a 6-atom Al cluster on hydroxylated monoclinic HfO2(-111), with 2.3 terminal OH and 2.3 bridging OH per nm², lowest form found, unreacted with the surface by rev-vdW-DF2 (remark: the same calculation in r2SCAN+rVV10 missed its lab check; rests on an intact structure that is metastable against reacting with the surface) -> island binding energy per atom with respect to well-separated adatoms (> 0 if bound) 0.40 eV, energy required to detach a single atom from the cluster onto the bare surface as an isolated adatom 0.67 eV, formation energy per atom relative to the bulk metal 0.81 eV, E$_{b}$ = (E$_{slab}$ + n E$_{atom}$ − E$_{cluster}$/slab)/n 2.54 eV, fragmentation energy into adsorbed clusters of 4 and 2 atoms 1.23 eV, fragmentation energy into adsorbed clusters of 3 and 3 atoms 1.40 eV
Au_2 adsorbed on TMS-functionalized α-cristobalite SiO$_{2}$(101) (2.4 O-TMS and 2.4 OH groups per nm²), lowest-lying isomer found, unreacted with the support by r2SCAN+rVV10 (remark: this method missed its lab check; may include a change of the surface itself; an atom lies within the surface) -> island binding energy per atom with respect to well-separated adatoms (> 0 if bound) 1.45 eV, energy required to detach a single atom from the cluster onto the bare surface as an isolated adatom 2.90 eV, formation energy per atom relative to the bulk metal 1.69 eV, E$_{b}$ = (E$_{slab}$ + n E$_{atom}$ − E$_{cluster}$/slab)/n 2.13 eV
Ta_4 cluster adsorbed on Rh(111), lowest-lying isomer found, unreacted with the support by RPBE (remark: the same calculation in r2SCAN+rVV10 missed its lab check) -> island binding energy per atom with respect to well-separated adatoms (> 0 if bound) -0.26 eV, energy required to detach a single atom from the cluster onto the bare surface as an isolated adatom -0.18 eV, formation energy per atom relative to the bulk metal 0.47 eV, E$_{b}$ = (E$_{slab}$ + n E$_{atom}$ − E$_{cluster}$/slab)/n 7.01 eV, fragmentation energy into adsorbed clusters of 2 and 2 atoms -0.24 eV
Ti_2 cluster on uncovered β-Si$_{3}$N$_{4}$(0001), lowest energy found, reactions with the surface allowed by r2SCAN+rVV10 (remark: this method missed its lab check; it reacts with the surface, and a lower structure may well be missing; the surface is metastable, as it has a lower form) -> island binding energy per atom with respect to well-separated adatoms (> 0 if bound) -0.46 eV, formation energy per atom relative to the bulk metal -1.85 eV
4-atom nickel cluster supported on monolayer PtSe$_{2}$ in the 1T phase, lowest-lying isomer found, unreacted with the support by PBEsol (remark: the same calculation in r2SCAN+rVV10 missed its lab check; rests on an intact structure that is metastable against reacting with the surface) -> island binding energy per atom with respect to well-separated adatoms (> 0 if bound) 0.17 eV, energy required to detach a single atom from the cluster onto the bare surface as an isolated adatom 0.24 eV, formation energy per atom relative to the bulk metal 1.72 eV, E$_{b}$ = (E$_{slab}$ + n E$_{atom}$ − E$_{cluster}$/slab)/n 3.74 eV, fragmentation energy into adsorbed clusters of 2 and 2 atoms 0.81 eV
a 6-atom W cluster on Si(111), with one CH3 on each top Si atom, lowest form found, unreacted with the surface by r2SCAN+rVV10 (remark: this method missed its lab check; the intact adatom is only metastable; rests on an intact structure that is metastable against reacting with the surface) -> island binding energy per atom with respect to well-separated adatoms (> 0 if bound) 4.18 eV, energy required to detach a single atom from the cluster onto the bare surface as an isolated adatom 5.86 eV
Co_6/ZnO(10$\bar{1}$0) (wurtzite, bare surface), lowest-lying isomer found, unreacted with the support by HSE06+D3(BJ)//r2SCAN+rVV10 (remark: the same calculation in r2SCAN+rVV10 missed its lab check; a larger cell may hold a lower, longer shape; rests on an intact structure that is metastable against reacting with the surface; the program warned about an electronic state; the flat form isn't level) -> island binding energy per atom with respect to well-separated adatoms (> 0 if bound) 0.51 eV, E$_{b}$ = (E$_{slab}$ + n E$_{atom}$ − E$_{cluster}$/slab)/n 2.53 eV, fragmentation energy into adsorbed clusters of 4 and 2 atoms 1.35 eV
a 2-atom Re cluster on bare MgO(100), lowest form found, unreacted with the surface by PBEsol (remark: the same calculation in r2SCAN+rVV10 missed its lab check) -> island binding energy per atom with respect to well-separated adatoms (> 0 if bound) 2.18 eV, energy required to detach a single atom from the cluster onto the bare surface as an isolated adatom 4.36 eV, formation energy per atom relative to the bulk metal 5.37 eV, E$_{b}$ = (E$_{slab}$ + n E$_{atom}$ − E$_{cluster}$/slab)/n 3.42 eV
supported Sb_4 cluster on θ-TaN(0001) terminated by a complete NH layer at the next N positions, lowest-lying isomer found, unreacted with the support by RPBE (remark: the same calculation in r2SCAN+rVV10 missed its lab check; an idealized termination) -> island binding energy per atom with respect to well-separated adatoms (> 0 if bound) 1.96 eV, energy required to detach a single atom from the cluster onto the bare surface as an isolated adatom 3.32 eV, E$_{b}$ = (E$_{slab}$ + n E$_{atom}$ − E$_{cluster}$/slab)/n 2.13 eV, fragmentation energy into adsorbed clusters of 2 and 2 atoms 2.71 eV
Bi_5 cluster on uncovered β-Mo$_{2}$N(001), lowest-lying isomer found, unreacted with the support by RPBE (remark: the same calculation in r2SCAN+rVV10 missed its lab check; a much lower form may have been missed) -> island binding energy per atom with respect to well-separated adatoms (> 0 if bound) -0.38 eV, E$_{b}$ = (E$_{slab}$ + n E$_{atom}$ − E$_{cluster}$/slab)/n 3.01 eV, fragmentation energy into adsorbed clusters of 3 and 2 atoms 0.54 eV
a 6-atom Mn cluster on a free monolayer of MoS2, with one top S in 16 missing, lowest form found, unreacted with the surface by HSE06+D3(BJ)//r2SCAN+rVV10 (remark: the same calculation in r2SCAN+rVV10 missed its lab check; each separated part has a vacancy of its own) -> island binding energy per atom with respect to well-separated adatoms (> 0 if bound) -1.44 eV, fragmentation energy into adsorbed clusters of 4 and 2 atoms -1.08 eV
a 2-atom Mn cluster on monolayer MoSe2, lowest form found, unreacted with the surface by rev-vdW-DF2 (remark: the same calculation in r2SCAN+rVV10 missed its lab check; rests on an intact structure that is metastable against reacting with the surface) -> island binding energy per atom with respect to well-separated adatoms (> 0 if bound) 0.40 eV, energy required to detach a single atom from the cluster onto the bare surface as an isolated adatom 0.79 eV, E$_{b}$ = (E$_{slab}$ + n E$_{atom}$ − E$_{cluster}$/slab)/n 1.13 eV